the CrB-type CaSi (001) surface (film 3.9 angstroms in thickness) was studied in GGA-PBE, where its density of states within about 0.2 eV of the Fermi energy equals 1.236 states/eV per atom.
The (010) surface of Ni2PAs in C2/m (3.5 Å film) was studied in GGA-PBEsol (remark: doubtful), where its density of states within about 0.2 eV of the Fermi energy equals 0.392 states/eV per atom.
Within GGA-PBEsol, the trigonal Nb₂C (11-20) surface in P-3m1 (film 7.8 angstroms in thickness) is found to have a density of states within about 0.2 eV of the Fermi energy of 0.622 states/eV per atom.
rock-salt SnC was studied in GGA-PBE, where its density of states within about 0.2 eV of the Fermi energy equals 0.429 states/eV per atom and its avg. Fermi velocity vF equals 6.363 10⁵ m/s.